| Formula | Space group | System | experimental value | Functional | Remark | Result |
|---|---|---|---|---|---|---|
| CuTa₃W₂ | P4/mmm | - | - | SOGGA11 | - | density of states within about 0.4 eV of the Fermi level 0.875 states/eV per atom |
| Cd₄Se₅Sn | I-4 | (001) in-plane biaxial strain of +3% | - | DFT (LDA) | - | calculated band gap 1.38 eV |
| CuHfIr | Cmcm | (010) in-plane biaxial strain of +0.8% | - | AM05 | - | volume 15.8 Å³ per atom |
| O₆Pb₂SbY | C2/m | applied [001]–[010] shear of +4.5% | - | vdW-DF2 | - | lowest optical phonon at the zone centre (negative if imaginary) -25.38 cm⁻¹ |
| FH₂K₂Na | Cm | (001) in-plane biaxial strain of +2.4% | - | PET-MAD-S 1.6 (machine-learned potential) | - | energy relative to the unstrained cell 2.983 meV/atom; mean in-plane stress, positive in tension 1.043 GPa |
| ordered W₀.₅Mo₀.₅Ru | Pmmm | - | - | DFT-HSE06 | - | density of states within about 0.2 eV of the Fermi level 0.823 states/eV per atom; mean Fermi velocity 6.129 10⁵ m/s; shear modulus (Hill average) 121.8 GPa; Young's modulus (Hill average) 325.1 GPa; Poisson's ratio (Hill average) 0.335; longitudinal speed of sound in a polycrystal 5.945 km/s |
| CdZn3Se4 | P-4m2 | - | - | HSE12+SOC | - | volume 24.4 Å³ per atom |
| ThSi2-type Si₂Y | I4₁/amd | (110) in-plane biaxial strain of +1.5% | unstrained Si2Y (alpha-ThSi2 type, I41/amd): a = 4.04, c = 13.42 Å; unstrained Si2Y (tetragonal, I41/amd): density 4.39 g/cm³ (theoretical density) | DFT-r2SCAN | - | lattice constant a 3.988 Å; lattice constant c 14.77 Å; density 4.104 g/cm³; mean distance to the nearest neighbour 2.588 Å; shortest distance from Y to its first shell of neighbours 3.037 Å; longest distance from Y to its first shell of neighbours 3.183 Å |
| ZnTe | F-43m | +1.6% uniaxial strain along [111] | unstrained ZnTe (F-43m): static permittivity 10 | DFT-PBEsol | doubtful | static dielectric constant 11.7 |
| BaGaZn | Imm2 | - | - | DFT-PBEsol | - | longitudinal speed of sound in a polycrystal 3.001 km/s; transverse speed of sound in a polycrystal 1.698 km/s; elastic Debye temperature 193.4 K |
| ordered Zr₀.₅Ti₀.₅N | R-3m | - | - | DFT-HSE06 | - | calculated band gap 0.00 eV |
| Hf₂IrNi | Fm-3m | - | - | r2SCAN-L | doubtful | mean Fermi velocity 4.423 10⁵ m/s |